{"formula": "LaCuZrN2", "sg": "P4/mmm", "xc": "r2SCAN", "V/N [Å³ per atom]": 17}
{"formula": "MgZnScAlS5", "sg": "P21/m", "case": "(001) surface", "xc": "r2SCAN+rVV10", "ionization potential [eV]": 7.2}
{"formula": "Sc2GeSe5", "sg": "P1", "xc": "r2SCAN+rVV10", "V/N [Å³ per atom]": 25}
{"formula": "PbF2", "sg": "P41212", "xc": "G0W0 with spin-orbit coupling", "calculated VBM–CBM gap [eV]": 6.5, "experimental value": "PbF2 (cubic, Fm-3m): band gap 5.0 eV"}